Computed values

crystal, symmetry, case, functional, remark, result
Y2AgC, R-3m, -, PBEsol, -, volume 20.4 Å^3/atom
Ti2GeC, R3m, -, HSE06, -, volume 13.2 Å^3/atom
tetragonal BaYSe2F, "P4/mmm, No. 123", under biaxial strain of -2% in the (001) plane, r2SCAN, -, εs 23.2
tetragonal LaLuCu2O2Se2, "P4mm, No. 99", -, PBEsol, -, formation enthalpy -2.00 eV atom⁻¹
tetragonal TiZrSn2Sb2, "P4mm, No. 99", -, r2SCAN+D3(BJ)-ATM, -, N(E) within ~0.2 eV of EF 0.446 states/eV per atom
monoclinic Sn2Te5, "C2/m, No. 12", -, HSE06, -, softest optical mode frequency at q = 0 (negative if unstable) -26.63 cm^-1
SrAuSi, P63/mmc, -, r2SCAN, without LO-TO splitting, highest optical phonon frequency at Γ 293 cm^-1
TiCr5, C2/m, -, HSE06, -, volume 11.8 Å^3/atom
rhombohedral ScBN2, "R3m, No. 160", -, r2SCAN, doubtful, conduction-band effective mass 1.50 m_0
rhombohedral calcium titanate (CaTiO3), "R3c, No. 161", -, r2SCAN+D3(BJ), without LO-TO splitting, highest optical phonon frequency at Γ 842 cm^-1
NaK2I3, I4/mmm, -, PBEsol, -, formation enthalpy -1.54 eV atom⁻¹
trigonal Li3CeBi2, "P-3m1, No. 164", under biaxial strain of +0.75% in the (10-10) plane, WC, -, net magnetic moment μ 0.17 μB per atom
cubic Mn3Ir, "Pm-3m, No. 221", -, r2SCAN, doubtful, net magnetic moment μ 2.27 μB per atom
monoclinic Ba3Sr3SSe3Te2, "Cm, No. 8", -, PBEsol, -, longitudinal sound velocity vl (polycrystalline) 3.817 km/s; transverse elastic wave velocity in the polycrystal 2.194 km/s; Debye temperature from elastic constants 224.2 K
Rb2PdOSe, Imm2, -, HSE06, -, calculated band gap 2.23 eV
RbCs2Bi, Fm-3m, -, PBEsol, -, elastic constant C11 10.02 GPa; elastic constant C12 9.81 GPa; elastic constant C44 10.00 GPa
orthorhombic ZnInNO, "Pmc2_1, No. 26", -, HSE06, -, calculated band gap 1.34 eV
monoclinic GaAlNSb, "Cc, No. 9", -, LDA, -, formation enthalpy -0.40 eV atom⁻¹
cubic YMgAl4, "F-43m, No. 216", -, PBEsol, -, volume 19.3 Å^3/atom
TaCo2Ni, P4/mmm, -, MACE-MPA-0 (machine-learned potential), -, formation enthalpy -0.30 eV atom⁻¹
InGaNAs, R3m, "-3% biaxial strain in the (0001) plane, other dimensions held", r2SCAN, -, softest optical mode frequency at q = 0 (negative if unstable) 28.51 cm^-1
tetragonal WRhCu2, "P4/mmm, No. 123", -, PBEsol, -, elastic constant C13 214.0 GPa; elastic constant C33 235.2 GPa; elastic constant C44 103.4 GPa; intraband plasma frequency ωp (isotropic average) 5.093 eV; ab-plane unscreened plasma frequency 5.633 eV; intraband plasma frequency ωp (E ∥ c) 3.788 eV
cubic MgTiRhIn, "F-43m, No. 216", -, PBEsol on HSE06 bands with spin–orbit coupling, -, isotropically averaged electron mobility μe at room temperature 47.99 cm²/Vs; p-type carrier mobility at room temperature (orientational average) 26.90 cm²/Vs
orthorhombic SnPtO4, "Fdd2, No. 43", -, r2SCAN, -, hole conductivity effective mass (directional harmonic mean) 2.343 m_0; energy relative to the composition-weighted average of PtO2 and SnO2 in their Pnnm forms 19.53 meV/atom